Simulation summary

anatase TiO2 co-doped with 1 W on Ti and 2 N on O sites per 8 formula units, lowest arrangement found, stress-free, space group Cm, the ideal anatase cell's axes a ≤ b, single domain at 0 K and fixed strain | DFT (PBEsol) (remark: the same calculation in r2SCAN+rVV10 missed its lab check) | directionally averaged static relative permittivity εr 49.3 | static dielectric tensor component εaa 55.7 | b-axis static dielectric constant 62.3 | static relative permittivity along the c axis 29.8
HfO2 (polar orthorhombic Pca2₁) doped with Sr on 6.25% of the cation sublattice and charge-balanced by vacancies on 3.12% of O sites, (001) film at -2% biaxial strain, one quasi-random Hf30Sr2O62 cell | DFT-LDA (remark: not checked against measurements) | mean static dielectric constant at fixed strain 20.2 | static relative permittivity εr along the film normal at constant strain 21.9 | mean electronic dielectric constant 5.07 | low-frequency dielectric constant along [100], the long axis, at constant strain 18.2 | κ along b (static, fixed strain) 20.5 | static relative permittivity εr along the polar c-axis at constant strain 21.9
rutile TiO2 codoped with 1 In_Ti and 1 F_O per 8 f.u., lowest arrangement found, stress-free, space group Cm, the ideal rutile cell's axes a ≤ b, single domain at 0 K and fixed strain | r2SCAN+rVV10 with PBEsol's Born charges and ε∞ (remark: this method missed its lab check; undoped rutile TiO2 comes out much too soft) | directionally averaged static relative permittivity εr 119 | static dielectric tensor component εaa 145 | b-axis static dielectric constant 145 | static relative permittivity along the c axis 66.3
tetragonal (P42/nmc) Hf0.5Zr0.5O2 with Ge on 6.25% of the cation sites, clamped to the polar phase's (001) plane at 0% biaxial strain, in its own lowest orientation, one quasi-random Hf15Zr15Ge2O64 cell | r2SCAN+rVV10 (remark: this method missed its lab check; the tetragonal cell is distorted, and is tetragonal only on average; functionals disagree widely) | mean static dielectric constant at fixed strain 42.6 | static κ normal to the film at fixed strain, in-plane fourfold axis 46.3 | lowest principal static dielectric constant at constant strain 18.4 | ε2^S (static, ε1^S ≤ ε2^S ≤ ε3^S, principal values) 37.4 | greatest principal value of the static relative permittivity tensor at zero strain change 71.9
tin-alloyed rutile TiO2 containing 1 Sn in place of Ti per 8 formula units, (110) film at -2% biaxial strain, space group C2/m, the ideal rutile cell's axes a ≤ b, single domain at 0 K and fixed strain | r2SCAN+rVV10 with PBEsol's Born charges and ε∞ (remark: this method missed its lab check; undoped rutile TiO2 comes out much too soft) | directionally averaged static relative permittivity εr 72.6 | out-of-plane static dielectric constant 89.0 | static dielectric tensor component εaa 74.5 | b-axis static dielectric constant 74.5 | static relative permittivity along the c axis 68.9
HfO2 (polar orthorhombic Pca2₁) doped with Yb on 18.8% of the cation sublattice and charge-balanced by vacancies on 4.69% of O sites, stress-free, one quasi-random Hf26Yb6O61 cell | DFT (r2SCAN) (remark: the polar phase is strongly distorted; a more distorted form of the stress-free polar phase is lower) | mean static dielectric constant at fixed strain 23.5 | low-frequency dielectric constant along [100], the long axis, at constant strain 20.2 | κ along b (static, fixed strain) 24.0 | static relative permittivity εr along the polar c-axis at constant strain 26.2
Mg-doped, O-deficient tetragonal Hf0.5Zr0.5O2 (P42/nmc) with Mg on 6.25% of cation sites and compensating vacancies on 3.12% of O sites, stress-free, one quasi-random Hf15Zr15Mg2O62 cell | r2SCAN+rVV10 (remark: this method missed its lab check; the tetragonal cell is distorted, and is tetragonal only on average) | mean static dielectric constant at fixed strain 39.3 | lowest principal static dielectric constant at constant strain 20.3 | ε2^S (static, ε1^S ≤ ε2^S ≤ ε3^S, principal values) 36.5 | greatest principal value of the static relative permittivity tensor at zero strain change 61.2
polar orthorhombic (Pca21) HfO2 with La on 6.25% of the cation sites, Sc on 6.25% of the cation sites and compensating vacancies on 3.12% of the O sites, stress-free, one quasi-random Hf28La2Sc2O62 cell | DFT (PBEsol) | mean static dielectric constant at fixed strain 23.4 | low-frequency dielectric constant along [100], the long axis, at constant strain 21.1 | κ along b (static, fixed strain) 24.0 | static relative permittivity εr along the polar c-axis at constant strain 25.0
HfO2 (polar orthorhombic Pca2₁) doped with Sc on 12.5% of the cation sublattice and charge-balanced by vacancies on 3.12% of O sites, (111) film at +2% biaxial strain, one quasi-random Hf28Sc4O62 cell | r2SCAN+rVV10 (remark: not checked against measurements) | mean static dielectric constant at fixed strain 23.3 | static relative permittivity εr along the film normal at constant strain 22.1 | mean electronic dielectric constant 4.65 | low-frequency dielectric constant along [100], the long axis, at constant strain 20.4 | κ along b (static, fixed strain) 23.4 | static relative permittivity εr along the polar c-axis at constant strain 26.2
monoclinic HfO2, space group P21/c, doped with beryllium (3.12% of cation sites) and containing 1.56% compensating oxygen vacancies, clamped to the polar phase's (001) plane at 0% biaxial strain, in its own lowest orientation, one quasi-random Hf31BeO63 cell | DFT (r2SCAN) (remark: not checked against measurements) | mean static dielectric constant at fixed strain 17.5 | ε⊥ at constant strain (long axis ∥ film normal, twofold axis in the film plane) 14.8 | mean electronic dielectric constant 4.50 | lowest principal static dielectric constant at constant strain 14.5 | ε2^S (static, ε1^S ≤ ε2^S ≤ ε3^S, principal values) 18.9 | greatest principal value of the static relative permittivity tensor at zero strain change 19.1
polar Pca2₁ phase of ZrO2 with 12.5 cat.% V and N on 6.25% of anion sites, stress-free, one quasi-random Zr28V4O60N4 cell | r2SCAN+rVV10 (remark: the polar phase is strongly distorted; a more distorted form of the stress-free polar phase is lower) | mean static dielectric constant at fixed strain 29.6 | low-frequency dielectric constant along [100], the long axis, at constant strain 21.5 | κ along b (static, fixed strain) 32.9 | static relative permittivity εr along the polar c-axis at constant strain 34.6
Ca-doped, O-deficient tetragonal Hf0.5Zr0.5O2 (P42/nmc) with Ca on 3.12% of cation sites and compensating vacancies on 1.56% of O sites, clamped to the polar phase's (001) plane at -1% biaxial strain, in its own lowest orientation, one quasi-random Zr16Hf15CaO63 cell | r2SCAN+rVV10 (remark: this method missed its lab check) | mean static dielectric constant at fixed strain 48.2 | static κ normal to the film at fixed strain, in-plane fourfold axis 65.1 | lowest principal static dielectric constant at constant strain 19.0 | ε2^S (static, ε1^S ≤ ε2^S ≤ ε3^S, principal values) 60.0 | greatest principal value of the static relative permittivity tensor at zero strain change 65.5
monoclinic Hf0.5Zr0.5O2, space group P21/c, doped with manganese (9.38% of cation sites) and containing 4.69% compensating oxygen vacancies, stress-free, one quasi-random Zr15Hf14Mn3O61 cell | DFT-LDA | mean static dielectric constant at fixed strain 18.1 | lowest principal static dielectric constant at constant strain 16.0 | ε2^S (static, ε1^S ≤ ε2^S ≤ ε3^S, principal values) 18.8 | greatest principal value of the static relative permittivity tensor at zero strain change 19.5
m-Hf0.5Zr0.5O2 (space group P21/c) with substitutional Al at 12.5% of cation sites and F at 6.25% of anion sites, stress-free, one quasi-random Hf14Zr14Al4O60F4 cell | DFT (r2SCAN) | mean static dielectric constant at fixed strain 18.0 | lowest principal static dielectric constant at constant strain 15.2 | ε2^S (static, ε1^S ≤ ε2^S ≤ ε3^S, principal values) 18.7 | greatest principal value of the static relative permittivity tensor at zero strain change 20.3
monoclinic HfO2, space group P21/c, doped with barium (3.12% of cation sites) and containing 1.56% compensating oxygen vacancies, clamped to the polar phase's (001) plane at -1% biaxial strain, in its own lowest orientation, one quasi-random Hf31BaO63 cell | DFT-LDA (remark: not checked against measurements) | mean static dielectric constant at fixed strain 17.2 | ε⊥ at constant strain (long axis ∥ film normal, twofold axis in the film plane) 14.8 | mean electronic dielectric constant 5.01 | lowest principal static dielectric constant at constant strain 14.4 | ε2^S (static, ε1^S ≤ ε2^S ≤ ε3^S, principal values) 18.4 | greatest principal value of the static relative permittivity tensor at zero strain change 18.9
monoclinic (P21/c) ZrO2 with Y on 12.5% of the cation sites, Ge on 6.25% of the cation sites and compensating vacancies on 3.12% of the O sites, stress-free, one quasi-random Zr26Y4Ge2O62 cell | r2SCAN+rVV10 | mean static dielectric constant at fixed strain 18.8 | lowest principal static dielectric constant at constant strain 16.5 | ε2^S (static, ε1^S ≤ ε2^S ≤ ε3^S, principal values) 19.2 | greatest principal value of the static relative permittivity tensor at zero strain change 20.7
polar o-ZrO2 co-doped on the cation sublattice with Lu (6.25%) and Nb (6.25%), stress-free, one quasi-random Zr28Lu2Nb2O64 cell | DFT (r2SCAN) | mean static dielectric constant at fixed strain 26.6 | low-frequency dielectric constant along [100], the long axis, at constant strain 22.4 | κ along b (static, fixed strain) 29.0 | static relative permittivity εr along the polar c-axis at constant strain 28.4
polar o-ZrO2 co-doped on the cation sublattice with Sr (3.12%) and W (3.12%), stress-free, one quasi-random Zr30SrWO64 cell | DFT-LDA | mean static dielectric constant at fixed strain 25.6 | low-frequency dielectric constant along [100], the long axis, at constant strain 22.1 | κ along b (static, fixed strain) 27.8 | static relative permittivity εr along the polar c-axis at constant strain 26.8
monoclinic ZrO2, space group P21/c, doped with barium (3.12% of cation sites) and containing 1.56% compensating oxygen vacancies, clamped to the polar phase's (001) plane at 0% biaxial strain, in its own lowest orientation, one quasi-random Zr31BaO63 cell | r2SCAN+rVV10 (remark: not checked against measurements) | mean static dielectric constant at fixed strain 20.2 | ε⊥ at constant strain (long axis ∥ film normal, twofold axis in the film plane) 17.0 | mean electronic dielectric constant 4.90 | lowest principal static dielectric constant at constant strain 16.6 | ε2^S (static, ε1^S ≤ ε2^S ≤ ε3^S, principal values) 21.8 | greatest principal value of the static relative permittivity tensor at zero strain change 22.0
P42/nmc-phase Hf0.5Zr0.5O2 (tetragonal), clamped to the polar phase's (101) plane at +1% biaxial strain, in its own lowest orientation, one quasi-random Hf16Zr16O64 cell | DFT-LDA (remark: the same calculation in r2SCAN+rVV10 missed its lab check) | mean static dielectric constant at fixed strain 49.5 | zero-frequency out-of-plane permittivity, strain-clamped, with the fourfold axis roughly 45° from the film normal 39.3 | lowest principal static dielectric constant at constant strain 18.8 | ε2^S (static, ε1^S ≤ ε2^S ≤ ε3^S, principal values) 62.1 | greatest principal value of the static relative permittivity tensor at zero strain change 67.5
monoclinic HfO2, space group P21/c, doped with yttrium (12.5% of cation sites) and containing 3.12% compensating oxygen vacancies, clamped to the polar phase's (111) plane at +2% biaxial strain, in its own lowest orientation, one quasi-random Hf28Y4O62 cell | DFT-LDA (remark: not checked against measurements) | mean static dielectric constant at fixed strain 18.0 | static relative permittivity perpendicular to the film plane, strain held fixed, long axis inclined about 55° and twofold axis about 55° to the normal, the normal within the obtuse monoclinic angle 18.4 | mean electronic dielectric constant 4.98 | lowest principal static dielectric constant at constant strain 15.8 | ε2^S (static, ε1^S ≤ ε2^S ≤ ε3^S, principal values) 18.6 | greatest principal value of the static relative permittivity tensor at zero strain change 19.6
P42/nmc-phase HfO2 (tetragonal), clamped to the polar phase's (111) plane at -3% biaxial strain, in its own lowest orientation | r2SCAN+rVV10 (remark: this method missed its lab check; the tetragonal cell is distorted, and is tetragonal only on average) | mean static dielectric constant at fixed strain 20.3 | zero-frequency out-of-plane permittivity, strain-clamped, with the fourfold axis roughly 55° from the film normal 11.9 | lowest principal static dielectric constant at constant strain 11.7 | ε2^S (static, ε1^S ≤ ε2^S ≤ ε3^S, principal values) 16.2 | greatest principal value of the static relative permittivity tensor at zero strain change 33.0
P21/c monoclinic phase of Hf0.5Zr0.5O2 with Ge dopants occupying 25% of cation sites, stress-free, one quasi-random Hf12Zr12Ge8O64 cell | r2SCAN+rVV10 (remark: the monoclinic phase is strongly distorted) | mean static dielectric constant at fixed strain 21.4 | lowest principal static dielectric constant at constant strain 15.8 | ε2^S (static, ε1^S ≤ ε2^S ≤ ε3^S, principal values) 21.5 | greatest principal value of the static relative permittivity tensor at zero strain change 26.8
r-TiO2 (rutile phase), (110) film strained 50% of the way to the lattice of SnO2, space group Ima2, the ideal rutile cell's axes a ≤ b, single domain at 0 K and fixed strain | DFT (PBEsol) (remark: the same calculation in r2SCAN+rVV10 missed its lab check; the cell is polar, so this may be a frozen ferroelectric's response; its symmetry isn't settled; undoped rutile TiO2 comes out much too soft) | directionally averaged static relative permittivity εr 135 | out-of-plane static dielectric constant 58.4 | static dielectric tensor component εaa 136 | b-axis static dielectric constant 136 | static relative permittivity along the c axis 133
Hf0.5Zr0.5O2 (polar orthorhombic Pca2₁) doped with Ga on 6.25% of the cation sublattice and charge-balanced by vacancies on 1.56% of O sites, (111) film at -1% biaxial strain, one quasi-random Hf15Zr15Ga2O63 cell | DFT (PBEsol) (remark: not checked against measurements) | mean static dielectric constant at fixed strain 26.8 | static relative permittivity εr along the film normal at constant strain 28.8 | mean electronic dielectric constant 5.27 | low-frequency dielectric constant along [100], the long axis, at constant strain 21.1 | κ along b (static, fixed strain) 26.8 | static relative permittivity εr along the polar c-axis at constant strain 32.5
monoclinic ZrO2, space group P21/c, doped with lithium (6.25% of cation sites) and containing 4.69% compensating oxygen vacancies, stress-free, one quasi-random Zr30Li2O61 cell | r2SCAN+rVV10 | mean static dielectric constant at fixed strain 18.7 | lowest principal static dielectric constant at constant strain 16.2 | ε2^S (static, ε1^S ≤ ε2^S ≤ ε3^S, principal values) 19.5 | greatest principal value of the static relative permittivity tensor at zero strain change 20.4
polar orthorhombic (Pca21) ZrO2 with Te on 12.5% of the cation sites, stress-free, one quasi-random Zr28Te4O64 cell | hybrid DFT (HSE06) | mean static dielectric constant at fixed strain 28.8 | low-frequency dielectric constant along [100], the long axis, at constant strain 30.5 | κ along b (static, fixed strain) 29.3 | static relative permittivity εr along the polar c-axis at constant strain 26.6
tetragonal (P42/nmc) ZrO2 with Ti on 6.25% of the cation sites, clamped to the polar phase's (111) plane at -3% biaxial strain, in its own lowest orientation, one quasi-random Zr30Ti2O64 cell | DFT (PBEsol) (remark: the same calculation in r2SCAN+rVV10 missed its lab check; the tetragonal cell is distorted, and is tetragonal only on average) | mean static dielectric constant at fixed strain 50.8 | zero-frequency out-of-plane permittivity, strain-clamped, with the fourfold axis roughly 55° from the film normal 70.7 | lowest principal static dielectric constant at constant strain 17.9 | ε2^S (static, ε1^S ≤ ε2^S ≤ ε3^S, principal values) 40.0 | greatest principal value of the static relative permittivity tensor at zero strain change 94.6
rutile TiO2 supercell (16 formula units) containing 1 oxygen vacancy and 2 Y substituting for Ti, lowest arrangement found, stress-free, space group P1, the ideal rutile cell's axes a ≤ b, single domain at 0 K and fixed strain | DFT-LDA (remark: the same calculation in r2SCAN+rVV10 missed its lab check; the rutile cell is partly reconstructed; the rutile cell can't hold a distortion that may lower it; the cell is polar, so this may be a frozen ferroelectric's response; undoped rutile TiO2 comes out much too soft) | directionally averaged static relative permittivity εr 94.6 | static dielectric tensor component εaa 63.1 | b-axis static dielectric constant 57.6 | static relative permittivity along the c axis 163
lanthanum–scandium co-doped tetragonal Hf0.5Zr0.5O2 (P42/nmc), on 6.25% and 6.25% of cation sites respectively, with 3.12% of O sites vacant as compensation, stress-free, one quasi-random Hf14Zr14La2Sc2O62 cell | DFT-LDA (remark: the same calculation in r2SCAN+rVV10 missed its lab check; the tetragonal cell is distorted, and is tetragonal only on average) | mean static dielectric constant at fixed strain 32.8 | lowest principal static dielectric constant at constant strain 23.6 | ε2^S (static, ε1^S ≤ ε2^S ≤ ε3^S, principal values) 34.6 | greatest principal value of the static relative permittivity tensor at zero strain change 40.1
Sc/W co-doped tetragonal HfO2 (P42/nmc) with 6.25% Sc and 3.12% W on the cation sites, stress-free, one quasi-random Hf29Sc2WO64 cell | DFT (r2SCAN) (remark: the same calculation in r2SCAN+rVV10 missed its lab check; the tetragonal cell is distorted, and is tetragonal only on average; linear only in small fields; functionals disagree widely) | mean static dielectric constant at fixed strain 30.8 | lowest principal static dielectric constant at constant strain 17.7 | ε2^S (static, ε1^S ≤ ε2^S ≤ ε3^S, principal values) 33.4 | greatest principal value of the static relative permittivity tensor at zero strain change 41.2
P42/nmc-phase ZrO2 (tetragonal), clamped to the polar phase's (001) plane at -2% biaxial strain, in its own lowest orientation | DFT-LDA (remark: the same calculation in r2SCAN+rVV10 missed its lab check) | mean static dielectric constant at fixed strain 35.1 | static κ normal to the film at fixed strain, in-plane fourfold axis 45.2 | lowest principal static dielectric constant at constant strain 20.1 | ε2^S (static, ε1^S ≤ ε2^S ≤ ε3^S, principal values) 39.9 | greatest principal value of the static relative permittivity tensor at zero strain change 45.2